Simulation summary

## conversion of surface-bound H2 to 2 H adatoms on the Ru(10-15) facet with an EtCp surface density of 2.4 per nm², 1.69 nm² cell
r2SCAN+rVV10//rev-vdW-DF2 results
remark: the same calculation in rev-vdW-DF2 missed its lab check on clean surfaces' barriers; it may split as it lands
activation barrier relative to the adsorbed reactant: 0.02 eV

## wurtzite Al0.67Sc0.33N with B on 8.33% of the cation sites, (0001) film at -3% biaxial strain, one quasi-random Al28Sc16B4N48 cell
r2SCAN+rVV10 results
effective coordination number (ECN) of Al: 4.0
average bond length of Al: 1.880 Å
effective coordination number (ECN) of Sc: 4.0
average bond length of Sc: 2.062 Å
effective coordination number (ECN) of B: 3.0
average bond length of B: 1.498 Å

## amorphous In-Ga-Zn oxide (In:Ga:Zn = 1:3:6), Zn atom (bonded to 4 O at 1.92 to 2.17 Å), defect-free, quenched sample 3
r2SCAN with semicore states results
remark: such values missed their lab check; a learned potential made the glass
⁶⁷Zn NQCC (C_Q): 30.4 MHz

## scandium aluminum nitride (ScAl7N8) (Cm), tungsten interstitial defect (W_i), an ordered alloy
HSE06 results
remark: a lower state may be missing; this method missed its lab check on levels
ZPL energy for hole capture by the +1 charge state: 2.96 eV
Franck–Condon relaxation energy on hole trapping by the +1 charge state: 0.59 eV
⟨ħω⟩ (h⁺ capture, initial q = +1): 79 meV
lower bound to the Huang-Rhys S factor for hole capture at a centre in charge state +1: 7.5
ΔE_b (classical, nonradiative hole capture, q = +1): 2.36 eV
emission peak energy for radiative hole capture in charge state +1: 2.37 eV

## unsupported (110) nanosheet comprising 8 cationic layers of m-HfO2 (P21/c), with 1 NH3 taken up on each face per 38 Å² cell
r2SCAN+rVV10 results
remark: not checked against measurements; the lowest empty level may be a vacuum state; sensitive to the arrangement of H; the k-mesh can miss a band edge
mean of the top- and bottom-surface EAs: 0.59 eV
calculated electronic band gap (counting any surface states): 4.2 eV

## aqueous equilibrium [Ce(NH2OH)(H2O)7]³⁺ ⇌ [Ce(NH2O)(H2O)6]²⁺ + H2O + H⁺, ligand, in any protonation state: hydroxylamine
PBE0-D3(BJ)/SMD//B3LYP-D4 with no outer waters and a literature proton hydration energy results
remark: the same calculation in ωB97M-V/SMD missed its lab check; the method's mean absolute error on like measurements is 4.1 log units
acid dissociation constant (pKa) at 25 °C: 5.7

## aqueous Si–N bond cleavage in Si(OH)3-NHSiH3 (Si3N4 cluster model) by H2O with the assistance of H2SO4, 3 further explicit waters, etchant at 1 mol/L, its parts already together, associative path
ωB97M-V/SMD//B3LYP-D4 results
remark: this method missed its lab check; ωB97M-V's Si-N barriers are far below those from measured etch rates
Δ‡G at 25 °C (greatest increase from the reactants or any preceding local minimum): 28.2 kJ mol⁻¹
per-bond log10 TST rate (rate in s⁻¹) for 1 M preassociated etchant at T = 25 °C: 7.9

## zincblende AlN with 12.5% Ge and 4.17% charge-compensating vacancies on the cation sublattice, stress-free, one quasi-random Al40Ge6N48 cell
r2SCAN+rVV10 results
remark: not checked against measurements
ΔE vs. wurtzite (B4): 48.9 meV per formula unit

## amorphous InGaZnO4 of low density (5.24 g/cm³), O atom (neighbours Ga at 1.80 Å (which has 3 O), Zn at 1.93 Å (4 O), Zn at 1.95 Å (4 O); 2.88 Å from the defect) at an O vacancy holding two H (charge 0; as two H on metals; the missing O was bonded to 2 Ga and 1 Zn; nearest metals Ga at 1.7 Å, Ga at 1.9 Å, Zn at 3.4 Å, In at 3.9 Å and Ga at 4.1 Å)
r2SCAN results
remark: not checked against measurements; a learned potential made the glass; with the core hole its sign may differ
O 1s binding energy shift in the initial-state approximation, relative to the O mean in the pristine film: -0.51 eV
initial-state oxygen 1s core-electron binding energy minus that of the same atom without the defect: 0.43 eV

## product adduct in the gas-phase ligand-exchange reaction of TiI4 with Al(CH3)3 to give Ti(CH3)I3 and Al(CH3)2I, singlet
ωB97X-D3(BJ) results
d(Ti–I) for the bond broken by the reaction: 2.78 Å
Ti-I Mayer bond order (bond broken by the reaction): 0.71
d(Al–C) for the bond broken by the reaction: 5.23 Å
Al-C Mayer bond order (bond broken by the reaction): 0.00
Ti–C distance (bond formed in the reaction): 2.05 Å
Mayer bond index of the Ti-C bond that the reaction creates: 1.22

## Σ93 (825)[11-2] symmetric tilt grain boundary in fcc Cu
r2SCAN results
r_void,max (void center to nearest nucleus): 1.95 Å

## orthorhombic (Pca2_1) Hf0.5Zr0.5O2(001) ferroelectric capacitor with Mo(110) electrodes at zero bias, 10 cation planes thick, ordered alloy, bcc Mo strained to fit the film, abrupt single-domain model, polarization counted from cubic fluorite
r2SCAN+rVV10 results
remark: not checked against measurements
out-of-plane polarization ratio P_mid-film/P_bulk: 98 %

## electron-impact ion-pair formation from gas-phase BrNO giving NO⁺ and Br⁻
r2SCAN-D4//ωB97X-D3(BJ) results
remark: not checked against measurements
0 K thermochemical threshold energy: 7.78 eV

## clean Si(111)-2×2 with adatoms, band of the antisymmetric Si-H stretch of SiH2 bonded to two Si (one mode per cell) at the reacting site after the step Si2H6(g) → Si2H5* + H* (at an adatom and the nearest rest atom (bare Si and bare Si)), 1.5 nm² cell
r2SCAN+rVV10 results
remark: not checked against measurements; this method's intensities are noisy on Si and Ge, and weak ones by twofold or more; the product may have lower forms
per-cell infrared absorption intensity for light polarized normal to the surface: 0.7 km/mol

## gaseous Ni(CO)2(SMe2), name: dicarbonyl(dimethyl sulfide)nickel
ωB97M-V//ωB97X-D3(BJ) results
remark: not checked against measurements; the double hybrid and the other functionals disagree; more diffuse functions might bind the anion more
adiabatic electron affinity (EA_a): 0.06 eV
vertical photodetachment energy of the anion: 0.19 eV

## orthorhombic (Pca2_1) Hf0.5Zr0.5O2(111) ferroelectric capacitor with Ru(0001) electrodes at zero bias, 6 cation planes thick, ordered alloy, hcp Ru strained to fit the film, abrupt single-domain model, polarization counted from cubic fluorite, with 1/2 O removed for each outermost cation at its top interface, at the top electrode
RPBE on r2SCAN+rVV10 geometries results
remark: the same calculation in r2SCAN+rVV10 missed its lab check; includes any change in the interface's bonding
n-type Schottky barrier for P away from the electrode relative to P toward it: 0.01 eV

## the Σ9 (114)[1-10] symmetric tilt grain boundary in rock-salt MgO
r2SCAN results
remark: from thin grains and few k-points, so it can be tenths of an eV off
highest occupied level minus bulk valence band maximum: 0.60 eV
E_LUL − E_CBM,bulk: -1.75 eV

## isolated neutral Mg–As diatomic system, lowest electronic state found, head-on collision, by centre-of-mass energy
scalar-relativistic PBE0 results
remark: not checked against measurements
distance of closest approach r_0 at E = 1 eV: 1.959 Å
distance of closest approach r_0 at E = 3 eV: 1.791 Å
distance of closest approach r_0 at E = 10 eV: 1.522 Å
distance of closest approach r_0 at E = 30 eV: 1.205 Å
distance of closest approach r_0 at E = 100 eV: 0.903 Å
distance of closest approach r_0 at E = 300 eV: 0.684 Å

## Sn on W's site in free-standing monolayer 2H-WS2
dielectric-dependent range-separated hybrid r2SCAN results
remark: such values missed their lab check
transition level ε(1+/0) measured from the VBM: 0.62 eV
transition level ε(1+/0) measured down from the CBM: 2.31 eV
vacuum-referenced (+1/0) charge transition level: -5.81 eV
transition level ε(0/1-) measured from the VBM: 1.56 eV
transition level ε(0/1-) measured down from the CBM: 1.37 eV
vacuum-referenced (0/-1) charge transition level: -4.88 eV

## gaseous CF3NO⁻, doublet, anion of: trifluoronitrosomethane
ωB97X-D3(BJ) results
least positive Hirshfeld charge at a single F center: -0.15 e
most positive F net atomic charge by Hirshfeld partitioning: -0.14 e
stockholder (Hirshfeld) charge on C: 0.15 e
stockholder (Hirshfeld) charge on N: -0.33 e
stockholder (Hirshfeld) charge on O: -0.38 e
least positive Hirshfeld spin population of any fluorine atom: 0.01

## pseudomorphic Nb film on the bare Ti-terminated TiN(111) surface, 2 monolayers
r2SCAN+rVV10 results
remark: the slab's magnetism may be an artefact
vacuum level relative to the Fermi level: 4.60 eV
d_min(first layer–Ti_sub): 2.84 Å
first-layer Bader charge per atom: -0.24 e
absolute Hirshfeld spin moment per atom of the top layer: 0.00 μB
d-band center of the top layer relative to the Fermi level: 0.90 eV

## H-passivated AlN(0001), reaction GaCl3(g) + H* → GaCl2* + HCl(g) (exchange with a surface group; the molecule's Cl atom bonds to the surface group's H atom, and the rest of the molecule stays on the surface) at a surface Al atom, H on three top atoms in four, 1.00 nm² cell
r2SCAN+rVV10 results
R(Cl-H) in the transition-state geometry, new bond: 1.66 Å
TS bond length of the Al–H bond that is cleaved: 2.05 Å
TS bond length of the Ga–Cl bond that is cleaved: 2.50 Å
lower bound on ν_imag at the transition state: 986 cm^-1

## fluorinated ZnO(10-10) in the wurtzite structure, 11.9×10¹⁴ F/cm², reaction Zn(CH3COO)2* → Zn vacancy + Zn(CH3COO)2(g) at a top Zn atom (originally bonded to 4 F and 1 O), 1.34 nm² cell
HSE06-D3(BJ)//r2SCAN+rVV10 results
remark: not checked against measurements; the surface is metastable, as it has a lower form
desorption energy (E_des) of the etch product: 3.33 eV

## amorphous oxide with a metal composition of In:Ga:Zn = 1:4:1, O atom (bonded to 3 Ga; 3.04 Å from the defect) at an O vacancy (charge 0; the missing O was bonded to 1 In and 1 Ga; nearest metals Ga at 1.6 Å, In at 1.7 Å, Ga at 2.8 Å, Zn at 3.0 Å and Ga at 3.7 Å)
r2SCAN results
remark: not checked against measurements; a learned potential made the glass; with the core hole its sign may differ
O 1s binding energy shift in the initial-state approximation, relative to the O mean in the pristine film: -0.44 eV
initial-state oxygen 1s core-electron binding energy minus that of the same atom without the defect: 0.10 eV

## bare bixbyite In2O3(111), reaction InCl3* + TMEDA(g) → InCl3(TMEDA)* (TMEDA = tetramethylethylenediamine) at a top In atom (originally bonded to 5 O), 1.78 nm² cell
r2SCAN+rVV10 results
remark: not checked against measurements; a state may be metastable; the last uptake includes an O atom's return to its site
reaction energy of the ligand's uptake: -1.83 eV

## interstitial H near the interface of Si3N4 on Si(001), 7.2 Å into the Si from interface 1, bonded to 2 Si at charge +1, bonded to 1 Si at charge -1
HISS results
remark: one site in one model; the same calculation in HSE06 missed its lab check
(+1/-1) charge transition level above the Si VBM: 1.08 eV

## gaseous CHFCl, name: chlorofluoromethyl radical
binary-encounter-Bethe (BEB) theory on Hartree-Fock orbitals with an ωB97M-V threshold results
remark: not checked against measurements
Maxwell-averaged electron ionisation rate coefficient ⟨σv⟩ at T_e = 2 eV: 1.2e-16 m³/s
Maxwell-averaged electron ionisation rate coefficient ⟨σv⟩ at T_e = 3 eV: 9.2e-16 m³/s
Maxwell-averaged electron ionisation rate coefficient ⟨σv⟩ at T_e = 5 eV: 6.2e-15 m³/s
Maxwell-averaged electron ionisation rate coefficient ⟨σv⟩ at T_e = 10 eV: 3.5e-14 m³/s

## gaseous SeH(CF3)⁻, doublet, anion of: hydrido(trifluoromethyl)selenium
ωB97X-D3(BJ) results
interatomic distance d(Se-H): 1.464 Å
interatomic distance d(Se-C): 2.615 Å
C–Se–H interatomic angle: 81 degrees

## gaseous ZrBr3, name: zirconium tribromide
ωB97M-V//ωB97X-D3(BJ) results
remark: not checked against measurements
adiabatic ionization energy (AIE): 7.75 eV

## alpha-Al2O3 (R-3c), C on O's site next to N on O's site, charge 0, spin 1/2, about C1 symmetry, nucleus: O with 3 Al at 1.79 to 1.86 Å, 2.56 Å from the atom with the most spin
HSE06 results
p-orbital spin population in the atom's PAW sphere: 0.031 electrons

## initially bare Si0.5Ge0.5(100), with buckled dimers (p(2×2)), after adsorbing 1.6 F per nm², 1.23 nm² cell
r2SCAN+rVV10 results
remark: one random arrangement of the alloy
no. of broken back bonds (whole cell): 0.0

## diffusion of the interstitial Cu along the Σ3 (112)[1-10] symmetric tilt grain boundary in rock-salt TiN
r2SCAN results
remark: not checked against measurements
defect segregation energy, E_seg, from the TiN bulk to the boundary (negative for attraction): -6.01 eV